Task: estimate the GGA-PBEsol result for the FeSi-type manganese monosilicide (001) surface (9.0-Å-thick slab).
Answer: mean density of states in a window of roughly ±0.2 eV centred on E$_F$ 0.569 states/eV per atom, spin polarisation of the electronic states near the Fermi level -34.22 % and maximum local spin moment 2.840 μB

Q: What does GGA-PBE give for the diiron silicide (10$\bar{1}$0) surface (space group P$\bar{3}$m1) (13.6-Å-thick slab)?
A: The E$_{vac}$ − E$_F$ is 4.62 eV.

Q: What does GGA-PBEsol give for the B20 cobalt monosilicide (001) surface (6.6-Å-thick slab)?
A: The nearest-neighbor distance averaged over all atoms is 2.289 Å, the slab thickness between the outermost nuclei is 5.095 Å and the shortest interatomic distance is 2.268 Å.

Q: What does PBE+D3(BJ) give for BiSb3Te6 (space group Cm)?
A: The a-axis lattice constant is 7.451 Å, the lattice constant b is 4.302 Å and the lattice parameter c is 20.11 Å.